Computed values

Within Boltzmann equation in r²SCAN+U, with Ni's mass set to 24.3, Mg₃NiO₄ (Pm-3m) (temperature: 600, mass of: Ni, mass: 24.3) (remark: without scattering by spins) is found to have a mean lattice thermal conductivity at 600 K by the Boltzmann equation in r2SCAN+U, with one element's mass changed of 26.12 W/(m K), a lattice thermal conductivity in its best direction at 600 K by the Boltzmann equation in r2SCAN+U, with one element's mass changed of 26.12 W/(m K), a lattice thermal conductivity in its worst direction at 600 K by the Boltzmann equation in r2SCAN+U, with one element's mass changed of 26.12 W/(m K), a ratio of the best direction's lattice thermal conductivity to the worst's at 600 K by the Boltzmann equation in r2SCAN+U, with one element's mass changed of 1.00, a mean lattice thermal conductivity with one isotope of each element at 600 K by the Boltzmann equation in r2SCAN+U, with one element's mass changed of 27.08 W/(m K) and a lattice thermal conductivity along a at 600 K by the Boltzmann equation in r2SCAN+U, with one element's mass changed of 26.12 W/(m K).